Relaxed structures from a DFT study of the reaction SiH3N(CH3)2* → SiH2N(CH3)2* + H* on Si-terminated tetragonal MoSi2(112) precovered with 8.1 CO per nm²

They can include metastable forms and reference structures, such as a clean host or a free molecule. Learned potentials proposed many of the starting structures, and made any amorphous part.

A slab (C10Mo24O10Si60), relaxed in rev-vdW-DF2 with the first 48 atoms held:
104
Lattice="12.8556 0 0 -3.222 9.6417 0 0 0 27.5" pbc="T T F"
Si 3.178 3.18 6
Si 9.606 3.18 6
Si -0.039 6.394 6
Si 6.389 6.394 6
Si 3.172 9.608 6
Si 9.6 9.608 6
Si 5.609 2.397 6.673
Si 12.036 2.397 6.673
Si 2.392 5.611 6.673
Si 8.82 5.611 6.673
Si -0.825 8.825 6.673
Si 5.603 8.825 6.673
Mo 1.581 1.583 7.321
Mo 8.009 1.583 7.321
Mo 4.793 4.797 7.321
Mo 11.22 4.797 7.321
Mo 1.576 8.011 7.321
Mo 8.004 8.011 7.321
Si 3.982 0.769 7.968
Si 10.41 0.769 7.968
Si 0.765 3.983 7.968
Si 7.193 3.983 7.968
Si 3.977 7.197 7.968
Si 10.404 7.197 7.968
Si 3.196 3.199 8.641
Si 9.624 3.199 8.641
Si -0.02 6.413 8.641
Si 6.407 6.413 8.641
Si 3.191 9.627 8.641
Si 9.619 9.627 8.641
Mo 5.597 2.385 9.289
Mo 12.024 2.385 9.289
Mo 2.38 5.599 9.289
Mo 8.808 5.599 9.289
Mo -0.836 8.813 9.289
Mo 5.591 8.813 9.289
Si 1.57 1.571 9.937
Si 7.997 1.571 9.937
Si 4.781 4.785 9.937
Si 11.209 4.785 9.937
Si 1.564 7.999 9.937
Si 7.992 7.999 9.937
Si 4 0.787 10.609
Si 10.428 0.787 10.609
Si 0.784 4.001 10.609
Si 7.212 4.001 10.609
Si 3.995 7.215 10.609
Si 10.423 7.215 10.609
Mo 3.219 3.191 11.259
Mo 9.584 3.171 11.332
Mo -0.045 6.404 11.289
Mo 6.414 6.414 11.323
Mo 3.161 9.6 11.333
Mo 9.623 9.635 11.3
Si 8.897 5.548 11.825
Si 5.554 2.391 11.91
Si 2.401 5.606 11.947
Si -0.788 8.738 11.853
Si 5.547 8.817 11.938
Si 11.991 2.376 12.052
Si 1.549 1.755 12.444
Si 8.069 8.236 12.54
Si -1.586 4.831 12.645
Si 4.827 4.846 12.586
Si 7.998 1.599 12.682
Si 1.555 8.017 12.711
Mo 0.83 4.052 13.078
Mo 3.892 0.766 13.228
Mo 10.409 7.186 13.234
Mo 10.344 0.823 13.334
Mo 7.206 3.98 13.355
Mo 3.982 7.216 13.437
Si -2.026 9.537 13.836
Si 6.389 0.094 13.866
Si 9.741 3.3 13.872
Si 7.939 6.318 13.875
Si -0.114 6.425 13.875
Si 2.973 3.042 14.111
Si 5.462 2.396 14.435
Si 6.276 8.137 14.365
Si 1.988 5.677 14.631
Si 12.348 1.222 14.903
Si 5.485 5.625 14.918
C 3.67 0.112 15.124
C 9.489 0.97 15.142
C 10.25 7.257 15.245
Si -0.028 3.542 15.322
C 7.55 3.702 15.322
C 3.538 7.689 15.348
C 4.257 3.401 15.41
C 10.916 3.977 15.582
O 4.616 4.596 15.973
C 6.337 7.093 16.068
O 9.028 1.039 16.213
O 0.353 9.377 16.218
C 1.315 4.825 16.406
O 10.176 7.361 16.399
O 7.667 3.601 16.474
O 10.353 4.486 16.495
O 3.353 7.909 16.477
C 12.18 0.524 16.653
O 6.771 7.147 17.174
O 1.62 4.89 17.541
O 12.074 0.244 17.757
